ThIr2Ge2 (#67), arsenic-for-germanium substitution (5-fold site), 1 in 12 | r2SCAN | density of states within about 0.4 eV of the Fermi energy 0.462 states/eV per atom